DFT results

Compound, System, Method, Remark, Result
"H adsorbed on clean Al(111), coverage 21.8 nm⁻²", "reaction H(g) → H(surface), surface unit cell of 0.83 nm²", rev-vdW-DF2//r2SCAN+rVV10, "r2SCAN+rVV10 missed its lab check; a rebuilt layer, which a real surface needn't reach", mean energy change of the reaction on going from zero to this coverage -2.37 eV
"bare buckled-dimer Si(100), p(2×2) cell, following bromine adsorption to 5.1 × 10¹⁴ cm⁻²", "reaction 1/2 Br2(g) → Br(surface), surface unit cell of 1.18 nm²", r2SCAN+rVV10, this method missed its lab check on metals, mean energy change of the reaction on going from zero to this coverage -2.47 eV; mean energy of reaction for raising the coverage from 3.4 per nm² to this value -2.45 eV
"O adsorbed on clean Cu(100), coverage 7.9 nm⁻²", "reaction O(g) → O(surface), surface unit cell of 1.01 nm²", rev-vdW-DF2//r2SCAN+rVV10, r2SCAN+rVV10 missed its lab check, mean energy change of the reaction on going from zero to this coverage -4.89 eV
initially bare m-HfO2(-111) after substitution of 6.9 O/nm² by 2 Br per O removed, "reaction O(surface) + 2 HBr(g) → 2 Br(surface) + H2O(g), surface unit cell of 1.31 nm²", rev-vdW-DF2//r2SCAN+rVV10, "not checked against measurements; a rebuilt layer, which a real surface needn't reach", mean energy change of the reaction on going from zero to this coverage -0.48 eV; mean energy of reaction for raising the coverage from 5.3 per nm² to this value 0.53 eV